DFT results

| compound | space group | case | method | remark | lowest Γ-point phonon frequency excluding acoustic modes (imaginary reported as negative) [1/cm] |
|---|---|---|---|---|---|
| Cd1 S4 Te2 Zn5 | P3m1 | - | Stillinger-Weber (force field) | - | 37.49 |
| ScZrCu2 | P4mm | - | MACE-MPA-0 (machine-learned potential) | - | 123.0 |
| HfVF6 | Fm-3m | on the lattice of HfNbF6 | DFT-PBEsol | - | 85.81 |
| As1 Ga1 In3 P3 | R3m | - | DFT-PBEsol | - | 38.81 |
| Ba2 N4 Ti1 Zr1 | P4mm | (001) in-plane biaxial strain of +1.2% | DFT (r2SCAN) | - | 78.79 |
| Ag1 C2 Cs1 | P4/mmm | - | hybrid DFT (HSE06) | - | 33.14 |
| Ge4 S1 Se4 Sn1 | R3m | - | PET-MAD-S 1.6 (machine-learned potential) | doubtful: it relaxed to a cell whose proportions differ from the given one's by over 8% | 36.53 |
| As1 Cd1 P1 Sn1 | I2$_1$2$_1$2$_1$ | (100) in-plane biaxial strain of +1% | PET-OMAD-S (machine-learned potential) | - | 50.98 |